Calculated properties

crystal  case  method  298 K reaction enthalpy [eV]
reaction Ru(cymene)(tmm)(g) + 9 H2(g) + 3 NH3(g) → Ru(s) + 3 HCN(g) + 11 CH4(g)  cymene: p-cymene, tmm: trimethylenemethane  CCSD(T) with measured sublimation enthalpies  -4.73
reaction of Mo(CH2CHCHCH2)3 gas with 12 NH3 gas to form solid molybdenum, 12 HCN(g) and 21 H2(g)  -  CCSD(T) with measured sublimation enthalpies  18.37